First-principles data

## AlInBa2O5 (Imma)
PBEsol results
mass per unit volume: 6.068 g/cm³
average nearest-neighbor distance: 2.074 Å
unit cell dimension a: 5.840 Å
unit-cell parameter b: 15.23 Å
unit cell dimension c: 6.109 Å
mean bond length at the Al site for 4-fold coordination: 1.777 Å